Simulation summary

Crystal; Space group; Functional; Remark; Result
cubic Ti2C; -; r²SCAN; -; bulk modulus B 148 GPa
IrGe; P63/mmc; r²SCAN; -; net magnetization 0.00 Bohr magnetons per atom
Co1 O6 Rh3; P-3m1; r²SCAN+U; the magnetic order is undecided; "largest atomic magnetic moment 2.48 μB; magnetization 0.00 T; absolute DOS spin polarization at EF 98 %; lowest energy among non-FM spin configurations, referenced to FM -5 meV per magnetic atom"
Fe4 Si1 Ta1; Cmc21; r²SCAN; -; "largest atomic magnetic moment 2.99 μB; magnetization 1.34 T; absolute DOS spin polarization at EF 23 %; lowest energy among non-FM spin configurations, referenced to FM 73 meV per magnetic atom"